DFT results

[harmonic transition-state theory on optB88-vdW//rev-vdW-DF2] reaction Al(C2H5)2(dmap)* → Al(C2H5)2* + dmap* on Al-terminated θ-CuAl2(001), dmap: 1-dimethylamino-2-propoxide (remark: the same calculation in rev-vdW-DF2 missed its lab check on barriers; no saddle, and the path may rise further): log10 of the rate constant of the forward reaction in s⁻¹ at 200 °C = 7.2, log10 of the rate constant of the forward reaction in s⁻¹ at 300 °C = 8.4, log10 of the rate constant of the forward reaction in s⁻¹ at 400 °C = 9.2, log₁₀(k_−1/s⁻¹), reverse step, per site with θ = 1 for each reacting adsorbate, T = 300 °C = 10.9, log10 of the probability of reaction per surface impingement from the gas at 300 °C = 0.0
[HSE06 on r2SCAN+rVV10 geometries] zinc blende Al0.75Sc0.25N with Mg on 2.08% of the cation sites and Zr on 2.08% of the cation sites, stress-free, one quasi-random Al34Sc12ZrMgN48 cell (remark: not checked against measurements): energy difference from the wurtzite phase, E − E_wurtzite = 115.0 meV per formula unit
[HSE06 on r2SCAN geometries] a-InZnO (In:Zn = 1:2), In atom (bonded to 5 O; 3.13 Å from the defect) at an O vacancy with two H 4.3 Å away (charge 0; as two H on metals; the missing O was bonded to 4 In; the metals nearest to the vacant site are In at 2.2 Å, In at 2.7 Å, In at 2.7 Å, In at 2.9 Å and Zn at 3.0 Å) (remark: such values missed their lab check, which had only other elements; a learned potential made the glass; includes a lasting rearrangement of the glass): C_Q (e²qQ/h) of ¹¹⁵In = -332 MHz
[r²SCAN] initially bare cubic TaN(100), then modified (N replaced by 3 F: 2.6 per nm²), recoil ejection of F from the surface, PKA: outermost F with 1 F–Ta bond to the surface, direction: outward normal, cell: 0.77 nm², temperature: 0 K (remark: not checked against measurements; r2SCAN probably overstates the slab's magnetism): unrelaxed binding energy of F (cost of removal as a neutral atom, all atoms fixed) = 6.09 eV